Calculated properties

We ran PBE0-D3(BJ) on r2SCAN+rVV10 geometries on one CO molecule in methyl-terminated OSG (SiCOH) with Me/Si = 1.0 (Si22C22O33H66 cell) (remark: not checked against measurements; the glass is a bond-switching model) and found that its median over 5 cells of the minimum solution energy (relative to the free gas, negative if bound) is -0.22 eV. We ran rev-vdW-DF2 on r2SCAN+rVV10 geometries on one triplet O2 molecule in HfSiO4 (amorphous) (remark: not checked against measurements; a learned potential made the glass; the search can miss sites where the gas takes an electron or reacts) and found that its median over 5 cells of the minimum solution energy (relative to the free gas, negative if bound) is -0.26 eV. We ran r2SCAN on r2SCAN+rVV10 geometries on one HCl molecule in B- and P-doped silica glass with B:P:Si = 3:2:14 (simulated as Si28B6P4O75) (remark: not checked against measurements; the glass is a bond-switching model; for the intact gas, which may also react with the glass) and found that its median over 5 cells of the minimum solution energy (relative to the free gas, negative if bound) is -0.30 eV. When one Ar atom in ZrO2 (amorphous) is calculated with r2SCAN+rVV10 (remark: not checked against measurements; a learned potential made the glass), the median over 5 cells of the minimum solution energy (relative to the free gas, negative if bound) is 1.25 eV and the energy of solution from the free gas into the most stable site, zero-point energy included (negative if bound, median of 5 simulation cells) is 1.28 eV. We ran r2SCAN+rVV10 on one H2 molecule in amorphous SiO2 (remark: a learned potential made the glass) and found that its median over 5 cells of the minimum solution energy (relative to the free gas, negative if bound) is -0.12 eV and its energy of solution from the free gas into the most stable site, zero-point energy included (negative if bound, median of 5 simulation cells) is -0.08 eV. We ran r2SCAN on r2SCAN+rVV10 geometries on one Kr atom in organosilicate glass (SiCOH) in porous form (methyl:Si = 2:3, cell formula Si27C18O45H54) (remark: not checked against measurements; the glass is a bond-switching model) and found that its median over 5 cells of the minimum solution energy (relative to the free gas, negative if bound) is -0.07 eV. When one CH4 molecule in a-SiN:H with 20 at.% H (Si44N62H26 model) is calculated with r2SCAN+rVV10 (remark: not checked against measurements; the glass is a bond-switching model), the median over 5 cells of the minimum solution energy (relative to the free gas, negative if bound) is 0.29 eV and the energy of solution from the free gas into the most stable site, zero-point energy included (negative if bound, median of 5 simulation cells) is 0.39 eV. We ran r2SCAN on r2SCAN+rVV10 geometries on one H2O molecule in a-SiCN:H (21 at.% H, Si46N32C26H28) (remark: not checked against measurements; the glass is a bond-switching model; for the intact gas, which may also react with the glass) and found that its median over 5 cells of the minimum solution energy (relative to the free gas, negative if bound) is -0.54 eV. We ran PBE0-D3(BJ) on r2SCAN+rVV10 geometries on one Ne atom in a-SiCN:H (39 at.% H, Si36N22C28H54) (remark: not checked against measurements; the glass is a bond-switching model) and found that its median over 5 cells of the minimum solution energy (relative to the free gas, negative if bound) is -0.07 eV. When one Xe atom in amorphous SiOCN containing 11 atomic percent hydrogen (modeled as Si40O40N18C10H14) is calculated with r2SCAN+rVV10 (remark: not checked against measurements; the glass is a bond-switching model), the median over 5 cells of the minimum solution energy (relative to the free gas, negative if bound) is -0.40 eV and the energy of solution from the free gas into the most stable site, zero-point energy included (negative if bound, median of 5 simulation cells) is -0.40 eV. When one N2 molecule in amorphous HfO2 is calculated with PBE0-D3(BJ) on r2SCAN+rVV10 geometries (remark: not checked against measurements; a learned potential made the glass; for the intact gas, which may also react with the glass), the median over 5 cells of the minimum solution energy (relative to the free gas, negative if bound) is 1.51 eV. When one CO molecule in hydrogenated amorphous silicon carbide (SiC:H) with 42% H (modelled as Si40C44H60) is calculated with r2SCAN on r2SCAN+rVV10 geometries (remark: not checked against measurements; the glass is a bond-switching model; for the intact gas, which may also react with the glass), the median over 5 cells of the minimum solution energy (relative to the free gas, negative if bound) is 0.18 eV. We ran rev-vdW-DF2 on r2SCAN+rVV10 geometries on one H2 molecule in Al2O3 (amorphous) (remark: not checked against measurements; a learned potential made the glass) and found that its median over 5 cells of the minimum solution energy (relative to the free gas, negative if bound) is 0.15 eV. When one He atom in sp²-bonded amorphous phase of BN is calculated with r2SCAN on r2SCAN+rVV10 geometries (remark: not checked against measurements; the glass is a bond-switching model), the median over 5 cells of the minimum solution energy (relative to the free gas, negative if bound) is 0.00 eV. When one H2 molecule in amorphous Al2SiO5 is calculated with PBE0-D3(BJ) on r2SCAN+rVV10 geometries (remark: not checked against measurements; a learned potential made the glass; in some cells counted from a lower form of the glass), the median over 5 cells of the minimum solution energy (relative to the free gas, negative if bound) is -0.09 eV. When one Cl2 molecule in CH2-bridged OSG (SiCOH) with CH2 at 25% of the bridging sites (modeled as Si32C16O48H32) is calculated with PBE0-D3(BJ) on r2SCAN+rVV10 geometries (remark: not checked against measurements; the glass is a bond-switching model; for the intact gas, which may also react with the glass), the median over 5 cells of the minimum solution energy (relative to the free gas, negative if bound) is -0.50 eV. We ran rev-vdW-DF2 on r2SCAN+rVV10 geometries on one NO molecule in amorphous Si4O5N2 (remark: not checked against measurements; a learned potential made the glass; the search can miss sites where the gas takes an electron or reacts; in some cells a structure isn't fully relaxed) and found that its median over 5 cells of the minimum solution energy (relative to the free gas, negative if bound) is -0.24 eV. We ran rev-vdW-DF2 on r2SCAN+rVV10 geometries on one HCl molecule in organosilicate glass (SiCOH) with one methyl group to three Si (modelled as Si30C10O55H30) (remark: not checked against measurements; the glass is a bond-switching model) and found that its median over 5 cells of the minimum solution energy (relative to the free gas, negative if bound) is -0.42 eV. We ran r2SCAN on r2SCAN+rVV10 geometries on one NO molecule in a-Si:H with C_H = 10 at.% (simulation cell: H12Si108) (remark: not checked against measurements; a learned potential made the glass; the search can miss sites where the gas takes an electron or reacts; for the intact gas, which may also react with the glass; in some cells the gas is partly an ion, which semilocal DFT favours) and found that its median over 5 cells of the minimum solution energy (relative to the free gas, negative if bound) is 0.03 eV. When one CH4 molecule in hydrogen-free silicon oxycarbide glass with 9 atomic percent carbon (simulated as Si42C10O64) is calculated with PBE0-D3(BJ) on r2SCAN+rVV10 geometries (remark: not checked against measurements; the glass is a bond-switching model), the median over 5 cells of the minimum solution energy (relative to the free gas, negative if bound) is -0.37 eV. When one HF molecule in OH-containing amorphous SiO2 (OH/Si molar ratio 1/6, cell composition Si36O75H6) is calculated with PBE0-D3(BJ) on r2SCAN+rVV10 geometries (remark: not checked against measurements; the glass is a bond-switching model), the median over 5 cells of the minimum solution energy (relative to the free gas, negative if bound) is -0.61 eV. When one Cl2 molecule in fluorine-doped silicate glass (SiOF) with 7 at% F (Si36F8O68 supercell) is calculated with r2SCAN+rVV10 (remark: not checked against measurements; the glass is a bond-switching model), the median over 5 cells of the minimum solution energy (relative to the free gas, negative if bound) is -0.50 eV and the energy of solution from the free gas into the most stable site, zero-point energy included (negative if bound, median of 5 simulation cells) is -0.48 eV. We ran r2SCAN on r2SCAN+rVV10 geometries on one H2 molecule in hydrogen-containing amorphous carbon (36 at.% H, cell formula C96H54) (remark: not checked against measurements; the glass is a bond-switching model) and found that its median over 5 cells of the minimum solution energy (relative to the free gas, negative if bound) is -0.03 eV. When one H2O molecule in Al3O3N (amorphous) is calculated with PBE0-D3(BJ) on r2SCAN+rVV10 geometries (remark: not checked against measurements; a learned potential made the glass; for the intact gas, which may also react with the glass), the median over 5 cells of the minimum solution energy (relative to the free gas, negative if bound) is -0.20 eV. We ran PBE0-D3(BJ) on r2SCAN+rVV10 geometries on one He atom in Ta2O5 (amorphous) (remark: not checked against measurements; a learned potential made the glass) and found that its median over 5 cells of the minimum solution energy (relative to the free gas, negative if bound) is -0.01 eV. We ran r2SCAN on r2SCAN+rVV10 geometries on one He atom in HfAl2O5 (amorphous) (remark: not checked against measurements; a learned potential made the glass) and found that its median over 5 cells of the minimum solution energy (relative to the free gas, negative if bound) is 0.33 eV. We ran rev-vdW-DF2 on r2SCAN+rVV10 geometries on one He atom in amorphous SiBCN with 8% H (modelled as Si28B24N54C8H10) (remark: not checked against measurements; the glass is a bond-switching model) and found that its median over 5 cells of the minimum solution energy (relative to the free gas, negative if bound) is -0.06 eV. We ran PBE0-D3(BJ) on r2SCAN+rVV10 geometries on one Kr atom in Si3N4 (amorphous) (remark: not checked against measurements; a learned potential made the glass) and found that its median over 5 cells of the minimum solution energy (relative to the free gas, negative if bound) is 1.61 eV. We ran r2SCAN+rVV10 on one CO2 molecule in phosphosilicate glass with one P to eight Si (modelled as Si32P4O74) (remark: not checked against measurements; the glass is a bond-switching model) and found that its median over 5 cells of the minimum solution energy (relative to the free gas, negative if bound) is -0.49 eV and its energy of solution from the free gas into the most stable site, zero-point energy included (negative if bound, median of 5 simulation cells) is -0.47 eV.